Computed values

We ran r2SCAN on trigonal GaSb3As4 (space group P-3m1, #164) and found that its lowest optical phonon at the zone centre (negative if imaginary) is -115.5 cm⁻¹.

When CaIn2SnO6 (space group R3) (+0.75% biaxial strain in the (10-10) plane) is calculated with r2SCAN, the lowest optical phonon at the zone centre (negative if imaginary) is 133.8 cm⁻¹, the mean electronic relative permittivity is 4.072 and the long-wavelength refractive index (mean over directions) is 2.018.

When trigonal B4N2PAs (space group P3m1, #156) (shear strain of +2.25% between the [11-20] and [0001] directions) is calculated with PET-MAD-S 1.6 (machine-learned potential), the lowest optical phonon at the zone centre (negative if imaginary) is 137.3 cm⁻¹.

When trigonal B3PAsSb (space group P3m1, #156) is calculated with PBEsol, the lowest optical phonon at the zone centre (negative if imaginary) is 102.5 cm⁻¹, the mean electronic relative permittivity is 10.28 and the long-wavelength refractive index (mean over directions) is 3.206.

We ran MACE-MPA-0 (machine-learned potential) on cubic Co3NiMn4 (space group Im-3m, #229) and found that its lowest optical phonon at the zone centre (negative if imaginary) is 123.3 cm⁻¹.

We ran PBEsol on Ti4ZnPd (space group Cmmm) and found that its lowest optical phonon at the zone centre (negative if imaginary) is 72.52 cm⁻¹.

We ran PBEsol on tetragonal FeRh4Ge3 (space group P4/mmm, #123) and found that its lowest optical phonon at the zone centre (negative if imaginary) is 44.44 cm⁻¹.

We ran r2SCAN on Al3PAsSb (space group C2221) (at 1.5 GPa) and found that its lowest optical phonon at the zone centre (negative if imaginary) is 80.17 cm⁻¹, its mean lattice thermal conductivity at 300 K is 34.99 W/(m K) and its mean lattice thermal conductivity at 300 K with a single isotope of each element is 35.48 W/(m K).

When orthorhombic K3LiO2 (space group Ibam, #72) is calculated with HSE06, the lowest optical phonon at the zone centre (negative if imaginary) is 23.67 cm⁻¹.

When tetragonal ScRh2Pt (space group P4/mmm, #123) is calculated with BEEF-vdW, the lowest optical phonon at the zone centre (negative if imaginary) is 141.0 cm⁻¹.

When cubic RuAl2 (space group Fm-3m, #225) is calculated with LDA, the lowest optical phonon at the zone centre (negative if imaginary) is 269.6 cm⁻¹.

We ran PBEsol on CuGaAl (space group P4/nmm) and found that its lowest optical phonon at the zone centre (negative if imaginary) is 111.5 cm⁻¹, its resistivity from phonons at 300 K (in the basal plane) is 5.611 μΩ cm, its resistivity from phonons at 300 K (along c) is 6.192 μΩ cm, its electron-phonon coupling constant λ is 0.334 and its electrons' mean free path at 300 K is 16.97 nm.